α-quartz SiO2(10-10) slab with vicinal silanols at 7.6 per nm², band of the O-H stretch of weakly hydrogen-bonded OH bonded to Si (3 modes per cell) at the reacting site before the step O-H* + HfCl4 → O-HfCl3* + HCl, simulation cell of 1.3 nm² by rev-vdW-DF2 -> average length of the stretching bonds 0.984 angstrom